DFT (r2SCAN) predicts that diffusion of the pair of substitutional Mo and a vacancy on Al sites along the (112)[1-10] symmetric tilt grain boundary in θ-CuAl2 (remark: not checked against measurements; the defect's lowest form includes an antisite, and might come apart) has a segregation energy from the same defect in bulk CuAl2 (negative if bound) of -1.04 eV.